When defect chalcopyrite In2CdTe4 is calculated with the Wannier-Mott model (on r2SCAN's masses and permittivity), the Wannier exciton Bohr radius aX is 48.7 angstrom and the exciton binding energy Eb (Wannier–Mott model) is 0.018 eV. When RaNa (space group #221) is calculated with PBEsol with the coupling to phonons, the Sommerfeld coefficient is 6.50 mJ/(mol K²). We ran r2SCAN+rVV10 on Mo2Te3Se (space group P3m1) and found that its D_calc is 7.44 g/cc, its formation energy ΔEcp relative to the most competing phases is 21 meV/atom and its atomisation energy per atom is 4.10 eV per atom. When CsSn2IBr4 (space group I4/mcm) is calculated with r2SCAN+rVV10, the formation enthalpy is -1.1 eV per atom. When Zn2(NH2)F3 (space group P2221) is calculated with r2SCAN+rVV10, the atomic volume is 11 A^3/atom. We ran Boltzmann equation in PET-MAD, on a structure that the potential relaxed and DFT didn't on CaPtRh2O6 (space group C2/m) (temperature: 300) and found that its fractional contribution of the wave-like channel to κph at T = 300 K from the BTE using a machine-learning potential (MLP) is 1 %, its Γ_4ph/Γ_total of heat-carrying modes (300 K, BTE, ML potential) is 5 % and its phonon MFP at 50% of cumulative κL at 300 K from the Boltzmann transport equation with an MLIP is 60.4 nm. We ran DD-r2SCANH with spin-orbit coupling on ZnSr2P2 (space group #59) and found that its Eg^dir − Eg (DD-r2SCANH) is 0.00 eV. When AlIrTh (space group #189) is calculated with r²SCAN, the magnetic moment is 0.0 μB/atom. When AlMg4LiP4 (space group #12) is calculated with LAK, the magnetic moment is 0.0 μB/atom. When BaCa3Pd (space group Pm-3m) is calculated with r2SCAN, for the best-conducting or the mean polarisation, the energy of the lowest-lying plasmon mode for the most conducting or the mean polarization is 4.43 eV. When Ba2BeP2O8 (space group #7) is calculated with r²SCAN, the atomic volume is 14 A^3/atom. When WSeS (space group #187) is calculated with r2SCAN with spin-orbit coupling, the VB-edge spin splitting Δv from r2SCAN is 418 meV, the CBM spin splitting (r2SCAN) is 26 meV and the valley splitting Δv of the valence band edge at the r²SCAN level is 418 meV. When InGaCl6 (space group P312) is calculated with r2SCAN+rVV10, the atomic volume is 25 A^3/atom. When CdPbF6 (space group #148) is calculated with HSE06, the calculated minimum vertical gap between the valence and conduction bands is 4.28 eV. We ran HSE06 with spin-orbit coupling on Pb2BaP2 (space group #166) and found that its HSE06+SOC band gap is 0.19 eV and its signed inversion gap at the HSE06 level (positive if normal, negative if inverted) is 0.19 eV. When hexagonal LuO3H3 is calculated with r²SCAN, the highest Γ-point phonon frequency without LO–TO splitting is 3796 cm-1, the frequency ω of the phonon with the highest infrared intensity is 179 cm-1, the strength of the most intense infrared absorption line normalised to the summed strength of all lines is 41 %, the maximum IR mode intensity is 1235 km/mol per formula unit and the volume-normalised total infrared band strength is 52.60 km/mol per Å³.